## Rb2Na2Au2SbP in Pm, no. 6
DFT-r2SCAN results
hole mass (harmonic mean over directions): 1.206 m_e
median energy of the optical transitions: 3.228 eV

## C6H6S6 in P2_1/c, no. 14
optPBE-vdW results
remark: doubtful: it includes the strain energy of another functional's geometry
energy of formation: 0.04 eV/atom

## Hf3FeCo2 in P-3m1, no. 164
DFT-r2SCAN results
remark: doubtful: it includes the strain energy of another functional's geometry
energy of formation: -0.32 eV/atom

## Rb3CoH6 in Fm-3m, no. 225, under biaxial strain of -1.2% in the (111) plane
DFT-PBEsol results
onset of strong absorption (10 per μm): 3.807 eV
reflectance at 589 nm: 12.48 %
refractive index at 589 nm: 2.092
extinction coefficient at 589 nm: 0.002
refractive index at 193 nm: 1.424
extinction coefficient at 193 nm: 0.865